First-principles data

compound, case, method, remark, result
pristine Ru(0001), "surface Ru atom (bonded to 9 Ru, and to C of the adsorbate; 0.1 Å above the adsorbate-free surface's top heavy atom; one of 2 alike) beside intact adsorbed RuCpEt(CO)2, at a coverage of 0.99/nm²", RPBE ΔSCF on r2SCAN+rVV10 geometries, "its lab check passed, but had no case like this; at best metastable, as a reacted form is lower", Fermi-referenced Ru 3d5/2 XPS binding energy calibrated to a single measured peak 279.71 eV; ruthenium 3d5/2 core-electron binding energy shift (ΔCEBE) from the same level in the substrate -0.28 eV
clean RuAl(110) surface, "surface Ru atom (bonded to 6 Al and 4 Ru, and to S of the adsorbate; 0.1 Å above the adsorbate-free surface's top heavy atom; one of 2 alike) beside intact adsorbed MeSH, at a coverage of 1.00/nm²", r2SCAN ΔSCF on r2SCAN+rVV10 geometries, "its lab check passed, but had no case like this; its calibration, in a metal, may not carry over; at best metastable, as a reacted form is lower", Fermi-referenced Ru 3d5/2 XPS binding energy calibrated to a single measured peak 278.89 eV